First-principles data

gaseous Cp⁺, triplet, cation of: cyclopentadienyl radical by ωB97X-D3(BJ) → zero-point energy 2.217 eV
cyclo-CH(CH$_{3}$)CH$_{2}$CH$_{2}$CH$_{2}$CH$_{2}$ adsorption structure on Rh(211) by detailed balance with unit sticking on optB88-vdW//rev-vdW-DF2 (remark: the same calculation in rev-vdW-DF2 missed its lab check on binding energies) → log10(k$_{des}$/s⁻¹) at 200 °C 6.7, log10(k$_{des}$/s⁻¹) at 300 °C 8.5, log10(k$_{des}$/s⁻¹) at 400 °C 9.7
the Σ11 (113)[1-10] symmetric tilt grain boundary in fcc Cu by PBEsol (remark: the same calculation in r2SCAN missed its lab check) → grain-boundary energy, γ$_{GB}$ 0.361 J/m^2
gaseous BrF2, name: bromine difluoride by ωB97X-D3(BJ) → harmonic wavenumber of normal mode 1 of 3 in order of increasing frequency 179 1/cm, harmonic wavenumber of normal mode 2 of 3 in order of increasing frequency 552 1/cm, harmonic wavenumber of normal mode 3 of 3 in order of increasing frequency 584 1/cm
monoclinic HfO2(010) between W(110) electrodes with 5.6 more O per nm², O atom (bonded to 4 Hf at 2.12 to 2.39 Å; 3.5 Å from the defect's centre; 4.1 Å into the monoclinic HfO2(010) from the electrode's outer plane) at N on O's site (1.7 Å into the monoclinic HfO2(010) from the electrode's outer plane) in a stack by r²SCAN ΔSCF (remark: atoms' shifts narrowly missed their lab check; one small model of the interface) → O 1s core-level shift (CLS) referenced to the same atom in the defect-free cell -0.11 eV
wurtzite-structure Ga$_{0.75}$Sc$_{0.25}$N with 8.33% of its cation sites occupied by Gd, zero pressure, single Ga$_{32}$Sc$_{12}$Gd$_{4}$N$_{48}$ SQS realization, uniform (no nucleation or domain walls) switching through the layered hexagonal structure by PBEsol → spontaneous polarisation along c, taken as half the switched charge 113.4 μC/cm2
second transition state in the aqueous cleavage of the Si-O bond of Si(OH)2F-OSi(OH)3 (a cluster model of SiO2) by F⁻ with NH4⁺, 3 further explicit waters, etchant at 1 mol/L, its parts already together, associative path; at this point: Si-O breaks by ωB97M-V/SMD//B3LYP-D4 → WBI of the Si–O bond to the leaving group 0.11, IAO-derived charge of the silicon center 2.02 e, partial charge on the leaving oxygen from intrinsic atomic orbital analysis -1.05 e
the reaction CH3C* → CH2C* + H* on Si-terminated hexagonal MoSi2(10-11) by RPBE//rev-vdW-DF2 → E$_{TS}$ − E$_{IS}$, with the adsorbed reactant as initial state 0.54 eV
gas-phase conversion of WOCl$_{4}$ to WO(SiH$_{3}$)Cl$_{3}$ via silylation by SiH$_{4}$ with release of HCl by CCSD(T)//ωB97X-D3(BJ) (remark: not checked against measurements) → reaction enthalpy ΔH$_{r}$ (298 K) 64.4 kJ mol⁻¹
TiN(111), with a full layer of O in the places of the next N, and H on one O in three, reaction O-H* + HfCpCl3 → O-Hf(C5H5)Cl2* + HCl (HfCpCl3 = trichloro(cyclopentadienyl)hafnium), 0.93 nm² cell by r²SCAN+rVV10 (remark: other bonds change too) → d(Hf–O) of the new bond in the product 2.22 Å
a free-standing (111) film of 5 cation layers cut from polar orthorhombic (Pca21) HfO2, polar axis c, at +3% biaxial strain, with 1 × (OH⁻ added on the positive face and H⁺ added on the negative face) per 48 Å² cell by PBEsol on r²SCAN+rVV10 geometries (remark: not checked against measurements; sensitive to the arrangement of H) → difference in vacuum energy level, positively poled face minus negatively poled face 0.80 eV
a-InGaZnO$_{4}$ cooled at a rate of 3 × 10¹² K/s, In atom (bonded to 5 O; to 6 O without the defect; 2.29 Å from the defect) at an O vacancy (charge +2; the missing O was bonded to 3 In; nearest metals In at 1.9 Å, In at 2.3 Å, In at 2.3 Å, Ga at 3.0 Å and Ga at 3.5 Å) by LAK on r²SCAN geometries (remark: such values missed their lab check, which had only other elements; a learned potential made the glass) → ¹¹⁵In nuclear quadrupole coupling constant (C_Q) 202 MHz
amorphous In-Ga-Zn oxide (In:Ga:Zn = 1:4:1), Ga atom (neighbours O at 1.89, 1.91, 1.92, 1.94 and 2.20 Å; nearest metal Ga at 3.00 Å; 2.07 Å from the defect) at an O vacancy (charge +2; the missing O was bonded to 1 In and 2 Ga; nearest metals Ga at 2.1 Å, Ga at 2.3 Å, Ga at 2.5 Å, In at 2.9 Å and Ga at 2.9 Å) by LAK ΔSCF on r²SCAN geometries (remark: not checked against measurements; a learned potential made the glass; without the cell's charged background, about 0.2 eV higher per unit of positive charge) → gallium 2p core-level binding energy minus its mean value in the film without defects 0.82 eV
gaseous Rh(NH2)⁺, quartet, cation of: amidorhodium by ωB97X-D3(BJ) → zero-point energy 0.652 eV
cyclo[CH(SiI$_{3}$)CHCHCHCH]* → Cp(ads) + SiI$_{3}$* on the Co/Si-terminated (100) surface of CoSi by harmonic transition-state theory on rev-vdW-DF2 (remark: this method missed its lab check on barriers) → log10 of the forward rate constant in s⁻¹ at 200 °C 7.3, log10 of the forward rate constant in s⁻¹ at 300 °C 8.4, log10 of the forward rate constant in s⁻¹ at 400 °C 9.2, log10 of the reverse rate constant in s⁻¹ at 300 °C, per site at unit coverages -4.3, log10 of the reaction probability per gas-surface collision at 300 °C 0.0
InGaZnO$_{4}$ (space group R3m) doped with 1.4×10²¹ cm⁻³ Sb on 11.1% of the Zn sites, Ga and Zn ordered into separate layers, periodic impurities in the neutral charge state, lattice vectors from r2SCAN before doping, SOC off by LAK on r²SCAN geometries (remark: not checked against measurements) → Fermi level relative to the conduction band minimum of the undoped host at the same electron concentration with a jellium background 1.312 eV
wurtzite CoO(0001) with 5.7 bridging OH per nm² (a model of cobalt's native oxide), bis(ethylcyclopentadienyl)ruthenium adsorbed on a full inhibitor layer of acetic acid (bound by AcOH + OH* → C2H3O2* + H2O; 5.7 per nm²), 1.40 nm² cell by transition-state theory on optB88-vdW//r²SCAN+rVV10 (remark: not checked against measurements; this method nearly closes the oxide's gap; with estimated vibrations) → log10(k$_{des}$/s⁻¹) for molecular desorption at 150 °C 9.7, log10(k$_{des}$/s⁻¹) for molecular desorption at 250 °C 11.4, log10(k$_{des}$/s⁻¹) for molecular desorption at 350 °C 12.5
solid Ga(CH6N2)(Me)3 (CH6N2 has SMILES CNN), molecular crystal, space group P21/c, 4 formula units per primitive cell by PBE0-D4//rev-vdW-DF2 (remark: the same calculation in rev-vdW-DF2 missed its lab check on differences between like compounds) → sublimation energy at 0 K without ZPE 90.2 kJ mol⁻¹, sublimation enthalpy ΔH$_{sub}$ at 298 K 85.1 kJ mol⁻¹, D4 dispersion contribution to the static sublimation energy 64.3 kJ mol⁻¹
2H-aluminium nitride, phosphorus dopant on a nitrogen site, q = +1, S = 1/2, no electron-phonon scattering, defect density 1e20 cm⁻³, orientational average by PBEsol (partly with r²SCAN force constants) + T-matrix and Boltzmann transport (remark: the same calculation in r2SCAN missed its lab check on dopants that give free carriers; the defect's scattering is probably a little low; leaves out scattering by the defect's spin or reorientation; sensitive to a small gap between the defect's levels) → κ$_{L}$ (300 K, defect IFC perturbation only) 97.3 W m⁻¹ K⁻¹
SiO$_{2}$(101) (α-cristobalite, single SiOH: 4.9 nm⁻²), Hf atom (in Cl3HfMgO; bonded to O and 3 Cl) of the adsorbed product of the step Mg-O-H* + HfCl4 → Mg-O-HfCl3* + HCl (earlier: MgCp2 binds at O-H and loses Cp as CpH, then H2O replaces the grafted group's Cp with OH, releasing CpH), adsorbed at a surface density of 0.61 × 10¹⁴ per cm² by PBEsol ΔSCF on r²SCAN+rVV10 geometries (remark: its lab check passed, but had no case like this; its calibration, in a metal, may not carry over; the product may have lower forms; less sure for a transition metal in a compound) → Hf 4f7/2 binding energy (referenced to the vacuum level of the adsorbate-free surface, calibrated to one measured line) 22.23 eV
gas-phase ion-pair formation e⁻ + TeMeCl → TeMe⁺ + Cl⁻ + e⁻ by PBE0-D3(BJ)//ωB97X-D3(BJ) (remark: not checked against measurements) → 0 K thermochemical limit for the reaction 7.45 eV
wurtzite-structure GaN with 16.7% of its cation sites occupied by In, (0001) epitaxial film, -1% biaxial strain, alloy modeled by one Ga$_{40}$In$_{8}$N$_{48}$ SQS by LDA (remark: not checked against measurements) → electromechanical coupling factor kt² 1.6 %
gaseous WO2H⁻, singlet, anion of: hydridodioxotungsten by ωB97X-D3(BJ) (remark: a ground state's spin is unsure) → zero-point energy 0.290 eV
anatase titanium(IV) oxide (I4$_{1}$/amd), zinc dopant on a titanium site, charge -2, atom: O with 2 Ti at 1.86 Å and 1 Zn at 2.17 Å, 2.2 Å from the defect by PBEsol ΔSCF on r²SCAN geometries (remark: such values missed their lab check) → O 1s XPS chemical shift relative to the defect-free host -0.46 eV
one Si atom filling a single Al vacancy 2.2 Å beneath the Al/Ir-terminated (110) facet of IrAl by rev-vdW-DF2 → signed vertical distance of Si above the clean slab's top atoms -2.22 Å, off-centre displacement of the silicon atom 0.03 Å, Si–Ir NN distance 2.42 Å, Bader charge of the silicon atom 1.23 e, maximum host-atom displacement Δr$_{max}$ 0.07 Å
dissociative electron ionisation of an isolated SiCl$_{2}$I molecule into SiClI⁺, atomic chlorine and 2 outgoing electrons by r²SCAN-D4//ωB97X-D3(BJ) (remark: not checked against measurements) → 0 K thermochemical limit for the reaction 12.02 eV
hydroxylated monoclinic ZrO2(-111), with 4.5 bridging OH per nm², tetrakis(dimethylamido)hafnium adsorbed on a full inhibitor layer of ethanol (bound by EtOH + OH* → C2H5O* + H2O; 4.5 per nm²), less one molecule per cell,, 1.33 nm² cell by r²SCAN+rVV10 (remark: not checked against measurements; includes a rearrangement of the surface) → energy of molecular adsorption, with negative values meaning bound -1.08 eV
gaseous AlMe2(acac), acac: acetylacetonato by PBE0-D3(BJ) → electric dipole moment 4.59 D, HOMO eigenvalue -6.67 eV, computed HOMO-LUMO separation 4.79 eV, ZPVE 485.5 kJ mol⁻¹, standard-state entropy at 298 K 472 J/(mol K), harmonic wavenumber of the most intense infrared absorption 1656 1/cm
rocksalt MgO with 2 Mg replaced by Be in a supercell of 16 formula units, one quasi-random cell, (111) film clamped to the lattice of NbN, space group P1, pseudocubic axes a ≤ b ≤ c by LDA (remark: the same calculation in r2SCAN+rVV10 missed its lab check; r2SCAN+rVV10 missed a lab check of how strain shifts anatase's soft mode) → soft-mode frequency along the a axis 393 1/cm, polar soft-mode frequency ω$_{SM}$ along b 371 1/cm, c-axis soft-mode frequency 168 1/cm, fraction of the a-axis ionic permittivity due to the soft mode 0.08, relative weight of the soft mode in the phonon part of the permittivity (E ∥ b) 0.06, fractional soft-mode contribution to ε$_{ion}$ along c 0.08
gaseous MgMe2, name: dimethylmagnesium by ωB97M-V//ωB97X-D3(BJ) → weight of C-centered 2p orbitals in the vertical-ionization hole orbital 88 %, weight of C-centered 2s orbitals in the vertical-ionization hole orbital 6 %, fraction of the orbital vacated by vertical ionization not spanned by the occupied free-atom shells 4 %, hole-orbital RMS radius (vertical ionisation) 2.2 Å
clean Co(0001) surface, reaction Mo(C6H6)2 → C12H11Mo* + H* (by C-H scission), 0.84 nm² slab cell, gas phase at 10 Pa by transition-state theory on optB88-vdW//r²SCAN+rVV10 (remark: r2SCAN+rVV10 missed its lab check on sticking probabilities; a higher saddle may lie on the way; a structure isn't fully relaxed; crowded by its periodic images) → base-10 logarithm of the reactive sticking coefficient, 250 °C 0.0
the gas-phase ion-pair formation e⁻ + Ta(NtBu)Cl → TaCl⁻ + NtBu⁺ (rearranged) + e⁻ by r²SCAN-D4//ωB97X-D3(BJ) (remark: not checked against measurements; includes a large, rough spin-orbit shift) → 0 K thermochemical limit for the reaction 10.74 eV